Simulation summary

r2SCAN+rVV10 predicts that HCOOH adsorbate on a hydroxylated monoclinic HfO2(-111) surface with terminal and bridging OH coverages of 2.3 and 2.3 per nm², respectively (not dissociated, surface concentration 0.76E14 cm-2) (remark: at best metastable, as a reacted form is lower in r2SCAN+rVV10) has a minimum O-Hf distance between adsorbate O and surface Hf of 2.24 Å, a shortest H···O hydrogen-bond distance in O-H···O, adsorbate as donor of 1.61 Å, a largest C-O bond length change, adsorbed minus free molecule of -0.051 Å, a largest O-H bond length change, adsorbed minus free molecule of 0.048 Å and a largest C-H bond length change, adsorbed minus free molecule of -0.005 Å.